Simulation summary

4H-SiC, O–Mg defect pair (O_i–Mg_Si), 4H polytype, charge -2, on the Si site with 4 C at 1.88 to 1.89 Å and the C site with 4 Si at 1.88 to 1.90 Å by DFT-r2SCAN → Bader charge on a single C atom at 1.6 Å from the defect centre -1.46 e, mean Bader charge on 2 C atoms at 2.3 Å from the defect centre -2.74 e, Bader charge on a single Si atom at 2.5 Å from the defect centre 2.86 e, mean Bader charge on 3 Si atoms at 2.8 Å from the defect centre 2.75 e, Bader charge on a single C atom at 2.8 Å from the defect centre -2.76 e, Bader charge on a single Si atom at 2.9 Å from the defect centre 2.74 e
bare Si(111), with adatoms and rest atoms (2×2), C atom (bonded to 3 H and Si; C-Si 1.85 Å; one of 2 alike) of intact adsorbed SiMe3(NMe2), coverage 0.65 per nm² by r2SCAN on r2SCAN+rVV10 geometries (remark: the real surface's full reconstruction is left out) → net Bader charge of the carbon atom in the ground state -0.79 e, C Bader charge (core-hole state, incl. hole charge) -1.45 e, change in adsorbate Bader electron population from the ground state to the core-hole state (overestimates electron transfer) 0.12
clean bixbyite In2O3(111) surface, C atom (bonded to H and 2 C; one of 5 alike) of intact adsorbed aniline, coverage 0.56 per nm² by r2SCAN on r2SCAN+rVV10 geometries → net Bader charge of the carbon atom in the ground state -0.01 e, C Bader charge (core-hole state, incl. hole charge) -1.27 e, change in adsorbate Bader electron population from the ground state to the core-hole state (overestimates electron transfer) 0.19, range of initial-state C 1s core-level shifts among like atoms (max − min) 0.36 eV
clean monoclinic ZrO2(-111) surface, C atom (bonded to 2 H, C and Zn, and to Zr of the surface) of intact adsorbed ZnEt2, coverage 0.75 per nm² by r2SCAN on r2SCAN+rVV10 geometries → net Bader charge of the carbon atom in the ground state -0.37 e, C Bader charge (core-hole state, incl. hole charge) -1.18 e, change in adsorbate Bader electron population from the ground state to the core-hole state (overestimates electron transfer) 0.19
clean (0001) surface of hexagonal La2O3, C atom (bonded to H, 2 C and Hf; one of 5 alike) of intact adsorbed HfCp(NMe2)3, coverage 0.83 per nm² by r2SCAN on r2SCAN+rVV10 geometries (remark: a little less sure, as it converged slowly) → C Bader charge (core-hole state, incl. hole charge) -1.27 e, change in adsorbate Bader electron population from the ground state to the core-hole state (overestimates electron transfer) 0.18
pristine (101) facet of anatase TiO2, C atom (bonded to 2 H, C and S) of intact adsorbed EtSH, coverage 0.86 per nm² by r2SCAN on r2SCAN+rVV10 geometries → net Bader charge of the carbon atom in the ground state -0.12 e, C Bader charge (core-hole state, incl. hole charge) -1.06 e, change in adsorbate Bader electron population from the ground state to the core-hole state (overestimates electron transfer) 0.13
hydroxylated wurtzite ZnO(0001), with 5.6 bridging OH per nm², C atom (in C4H9O; bonded to O and 3 C) of the adsorbed product of the step OH* + tBuOH → OtBu* + H2O, coverage 0.92 per nm² by r2SCAN on r2SCAN+rVV10 geometries (remark: the slab has an unscreened polarization field; the product may have lower forms) → net Bader charge of the carbon atom in the ground state 0.61 e, C Bader charge (core-hole state, incl. hole charge) -0.52 e, change in adsorbate Bader electron population from the ground state to the core-hole state (overestimates electron transfer) 0.18
monoclinic HfO2(-111) hydroxylated to 2.3 bridged and 2.3 terminal OH groups/nm², C atom (bonded to 3 H and O; C-O 1.43 Å; one of 3 alike) of intact adsorbed Ti(OMe)4, coverage 0.76 per nm² by r2SCAN on r2SCAN+rVV10 geometries (remark: a bond of the surface opens) → net Bader charge of the carbon atom in the ground state 0.45 e, C Bader charge (core-hole state, incl. hole charge) -0.59 e, change in adsorbate Bader electron population from the ground state to the core-hole state (overestimates electron transfer) 0.16, range of initial-state C 1s core-level shifts among like atoms (max − min) 0.43 eV
β-Si3N4 (0001) surface without adsorbates, C atom (in C4F5; bonded to F and 2 C; one of 2 alike) of reacted octafluorocyclobutane (split into C4F5 (on N and Si) and 3 × F (on Si)), coverage 0.67 per nm² by r2SCAN on r2SCAN+rVV10 geometries (remark: the surface is metastable, as it has a lower form; other products may be lower) → net Bader charge of the carbon atom in the ground state 0.64 e, range of initial-state C 1s core-level shifts among like atoms (max − min) 0.25 eV
Cu(111) (clean surface), C atom (bonded to H, 2 C and La; one of 15 alike) of intact adsorbed LaCp3, coverage 1.14 per nm² by r2SCAN on r2SCAN+rVV10 geometries (remark: at best metastable, as a reacted form is lower) → net Bader charge of the carbon atom in the ground state -0.19 e, C Bader charge (core-hole state, incl. hole charge) -1.28 e, change in adsorbate Bader electron population from the ground state to the core-hole state (overestimates electron transfer) 0.45, range of initial-state C 1s core-level shifts among like atoms (max − min) 0.24 eV
α-quartz SiO2(0001) with 9.7 F per nm², C atom (bonded to 3 H and O) of intact adsorbed MeOH, coverage 0.70 per nm² by r2SCAN on r2SCAN+rVV10 geometries → net Bader charge of the carbon atom in the ground state 0.46 e, C Bader charge (core-hole state, incl. hole charge) -0.60 e, change in adsorbate Bader electron population from the ground state to the core-hole state (overestimates electron transfer) 0.08
W(110) (clean surface), C atom (bonded to 3 H and N; one of 8 alike) of intact adsorbed Ti(NMe2)4, coverage 0.88 per nm² by r2SCAN on r2SCAN+rVV10 geometries (remark: at best metastable, as a reacted form is lower) → net Bader charge of the carbon atom in the ground state 0.46 e, range of initial-state C 1s core-level shifts among like atoms (max − min) 0.52 eV